Task: estimate the DFT (r2SCAN) result for filled skutterudite Fe$_{4}$SrSb$_{12}$.
Answer: ⟨V$_{Bader}$⟩(Sr) 18.8 Å3, ⟨V$_{Bader}$⟩(Fe) 13.6 Å3 and ⟨V$_{Bader}$⟩(Sb) 26.6 Å3

Task: estimate the DFT (r2SCAN) result for Pd$_{3}$NiY$_{4}$ (space group Pm).
Answer: E$_{f}$ -0.77 eV/atom

Task: estimate the DFT (r2SCAN) result for Ni$_{2}$NbB$_{2}$ (space group Cmc2$_{1}$) (remark: metallic, and in good metals electrons carry most of the heat).
Answer: bulk modulus divided by modulus of rigidity 1.86, longitudinal wave speed c$_{L}$ 7.79 km s⁻¹, transverse acoustic velocity 4.36 km s⁻¹, average sound speed v$_{avg}$ 4.86 km s⁻¹, Debye temperature 677 K and minimum lattice thermal conductivity κ$_{min}$ 2.0 W m⁻¹ K⁻¹

Task: estimate the hybrid DFT (HSE06) result for ZrInTe (space group I4/mmm).
Answer: computed SOC-corrected band gap 0.00 eV

Q: What does DFT (r2SCAN) give for Ir$_{7}$Mg (space group Fm$\bar{3}$m)?
A: The ⟨q$_{Bader}$⟩(Mg) is 1.66 e and the ⟨q$_{Bader}$⟩(Ir) is -0.24 e.

Q: What does DFT (r2SCAN) give for GaIr$_{5}$ (space group Cmmm)?
A: The ⟨V$_{Bader}$⟩(Ir) is 15.1 Å3 and the ⟨V$_{Bader}$⟩(Ga) is 9.7 Å3.

Task: estimate the r2SCAN+rVV10 result for Am$_{2}$KCl$_{8}$ (space group P$\bar{1}$).
Answer: shortest Am–Cl bond length 2.55 Å and shortest K–Cl bond length 3.15 Å

Q: What does DFT (r2SCAN) give for Li$_{2}$NaBO$_{3}$ (space group P2$_{1}$/c)?
A: The ⟨q$_{Bader}$⟩(Na) is 0.87 e, the ⟨q$_{Bader}$⟩(Li) is 0.89 e, the ⟨q$_{Bader}$⟩(B) is 2.39 e and the ⟨q$_{Bader}$⟩(O) is -1.68 e.